Simulation summary

AgTaS3 in Cmcm, Ta on Ag's site, in the growth that favours it most | r2SCAN with HSE06 band edges (remark: further charges may be stable) | formation energy with the Fermi level at midgap 3.87 eV
indium gallium zinc oxide (InGaZnO4) in P2/m, indium vacancy complexed with substitutional lithium on the zinc site, chemically ordered alloy | PBE0 (remark: the host may rearrange around Li_Zn–v_In(-1); Li_Zn–v_In can rearrange into a lower defect; the host may rearrange around v_In(0)) | binding energy Eb for (Li_Zn-V_In)^{-1} from Li_Zn^{-1} + V_In^{0} (energy cost of separating the pair) 0.53 eV
Sc6Bi5Te in C2/m, (10-1) surface, ending in Sc6Bi5Te over Sc6Bi5Te | r2SCAN+rVV10 | surface relaxation Δz of the outer Sc atoms (relative to the slab center, outward positive) -0.20 angstrom | surface relaxation Δz of the outer Bi atoms (relative to the slab center, outward positive) 0.21 angstrom | surface relaxation Δz of the outer Te atoms (relative to the slab center, outward positive) 0.10 angstrom
Y5Cu3 intermetallic in P4/mmm, (001) surface, Y-terminated, with Cu and Y beneath | r²SCAN | E_vac − EF 3.22 eV
ZnSiAsP in Cc, O on As's site, in the growth that favours it most | r2SCAN with HSE06 band edges | E_form at the VBM (q = +1) 1.37 eV | E_form at the VBM (q = -1) 4.07 eV
ytterbium copper tungsten oxide (YbCuW2O8) in P2/c, (001) surface, terminated by half a layer of YbCu, with O beneath | r²SCAN | E_surf 1.14 J/m2
scandium indium oxide (Sc2In4O9) in P-3c1, substitutional terbium on the indium site, Wyckoff position 4d (1/3, 2/3, 0.31), most favorable growth conditions for the defect | r2SCAN with HSE06 band edges | formation energy with the Fermi level at midgap 0.18 eV
(Ti0.25V0.75)2GeC in P6_3/mmc, randomly substituted solid solution | r²SCAN | V/N 12.1 A^3/atom
MnAt2 in P-3m1 | r2SCAN+rVV10 | monolayer electron affinity χ 3.34 eV | layer thickness d (between outermost atomic centres) 3.46 angstrom | monolayer strain on release from the crystal 0.0 % | layer-to-layer distance in the crystal 7.01 angstrom | shortest interlayer contact 4.31 angstrom
TaW2Mo intermetallic in Immm, (001) surface, terminated by 2 W, with TaMo beneath | r²SCAN | E_vac − EF 4.85 eV
gallium aluminum antimonide (GaAl3Sb4) in P-43m, antimony self-interstitial, at the chemical potential limit most favorable to the defect | r2SCAN+rVV10 with HSE06 band edges | formation energy with the Fermi level at midgap 3.18 eV
AgAl4Se7 in Pmn21 | r2SCAN+rVV10 | μ_0M_s 0.035 T
anatase TiO2, substitutional fluorine on the oxygen site complexed with substitutional fluorine on the oxygen site | HSE | binding energy Eb for (F_O-F_O)^{+2} from F_O^{+1} + F_O^{+1} (energy cost of separating the pair) -0.06 eV
strontium zinc aluminum silicide (Sr2Zn4AlSi3) in P-4m2, (001) surface, Sr-terminated, with Si beneath and, on the other side, Zn-terminated, with AlSi beneath | r²SCAN | average surface energy 1.10 J/m2 | isotropic part of the mean tensile surface stress 0.1 N/m
LaPdIn4 intermetallic in Cmcm, neutral lanthanum vacancy, La-rich chemical potentials | r²SCAN | unrelaxed defect formation energy 3.29 eV | variation of the total magnetic moment 0.0 Bohr magnetons
CuAu-ordered Ga2SbAs, antimony-on-gallium antisite, at the chemical potential limit most favorable to the defect | r2SCAN+rVV10 with HSE06 band edges (remark: further charges may be stable) | E_form at the VBM (q = +2) 1.05 eV | E_form at the VBM (q = +1) 1.22 eV | E_form at the VBM (q = 0) 1.66 eV